Within r²SCAN+rVV10, C18H14N4 [No. 2] is found to have a 2p orbital population per C atom (occupied states) of 2.8, a centre of gravity of the occupied C 2p states with respect to the top of the valence band of -4.68 eV, a 1s orbital population per H atom (occupied states) of 0.7, a centre of gravity of the occupied H 1s states with respect to the top of the valence band of -5.39 eV, a 2p orbital population per N atom (occupied states) of 3.5 and a centre of gravity of the occupied N 2p states with respect to the top of the valence band of -2.86 eV. Sr3SnGe3 [Cmcm] was studied in r2SCAN, where its minimum Ge–Ge interatomic distance equals 2.56 angstrom, its Sn–Ge nearest-neighbor distance equals 2.98 angstrom and its Sr–Ge nearest-neighbor distance equals 3.28 angstrom. Within r2SCAN, ScZnGa6 [No. 65] is found to have a bare Drude plasma energy of 6.44 eV, a minimum unscreened plasma energy over polarizations of 5.89 eV, a lowest plasmon frequency of 14.00 eV, a plasmonic FOM (−Re ε/Im ε) at 633 nm of 0.86, a fraction of incident sunlight absorbed by an opaque specimen of 21 % and a visible light transmittance of a 10 nm film of 11 %. Within r²SCAN shifted to the HSE06 gap, Na2(SH)(SeH) [No. 26] is found to have a RI (long-wavelength limit) of 1.65, a high-frequency relative permittivity of 2.73, a n at 589 nm of 1.69, a static electronic birefringence of 0.021, a refractive-index anisotropy at 589 nm of 0.017 and an Abbe value of 24. Y2Mn3Sb3O14 [C2/m] was studied in r²SCAN+U, where its enthalpy of formation equals -2.37 eV atom⁻¹. Within r²SCAN+U+rVV10, TlFe2AuI8 [No. 12] is found to have an enthalpy of formation of -0.23 eV atom⁻¹. Ba3Rh2ZrO9 [P63/mmc] was studied in r2SCAN, where its 2p orbital population per O atom (occupied states) equals 5.0 and its oxygen 2p band centre (filled states only, Fermi level at zero) equals -3.25 eV. Within r2SCAN, Zr3CSb [No. 63] (remark: metallic, and in good metals electrons carry most of the heat) is found to have a bulk-to-shear modulus ratio of 1.73, a longitudinal sound velocity of 5.90 km s⁻¹, a speed of sound (transverse waves) of 3.37 km s⁻¹, an average sound speed v_avg of 3.74 km s⁻¹, a ΘD of 419 K and a lower limit of lattice thermal conductivity of 0.99 W/mK. CaIn2O4 [Pnma] was studied in r2SCAN, where its In–O nearest-neighbor distance equals 2.12 angstrom and its Ca–O nearest-neighbor distance equals 2.43 angstrom. Within r2SCAN, Ni5GaAl2 [No. 65] is found to have a maximum ρλ over the transport axes of 16.9 ×10⁻¹⁶ Ω m². Within r2SCAN, CaRu2Ga3 [No. 63] is found to have an absorption cross section per unit volume of a small sphere in water from 400 to 700 nm of 28 μm²/μm³ and an absorption cross section per unit volume of a small sphere in water from 700 to 1350 nm of 6.4 μm²/μm³. Within r2SCAN, HgSnTeO6 [P-31c] is found to have an average atomic basin volume of mercury from Bader analysis of 18.4 Å3, an average atomic basin volume of tin from Bader analysis of 10.1 Å3, an average atomic basin volume of tellurium from Bader analysis of 8.6 Å3 and an average atomic basin volume of oxygen from Bader analysis of 13.8 Å3. Recoil-free γ-ray resonance absorption by ruthenium-99 in NbRu6Al5 [No. 71] was studied in r2SCAN, where its mean IS (vs. metallic Ru) equals -0.35 mm/s. Within r2SCAN, Sr2YbIrO6 [No. 14] is found to have a net spin moment of 0.30 Bohr magnetons per atom. BaMg5Al2 [No. 71] was studied in r2SCAN, where its 5p orbital population per Ba atom (occupied states) equals 6.0, its barium 5p band centre (filled states only, Fermi level at zero) equals -13.82 eV, its 3p orbital population per Al atom (occupied states) equals 3.7 and its aluminum 3p band centre (filled states only, Fermi level at zero) equals -1.77 eV. LaAgZn2 [Cmcm] was studied in r2SCAN, where its La-site Vzz equals 6.02 ×10²¹ V/m², its La-site field-gradient asymmetry parameter equals 0.93, its absolute value of eQV_zz/h at the lanthanum nucleus equals 30.0 MHz, its frequency of the uppermost La NQR line equals 5.82 MHz, its Ag-site Vzz equals 10.9 ×10²¹ V/m² and its Ag-site field-gradient asymmetry parameter equals 0.37.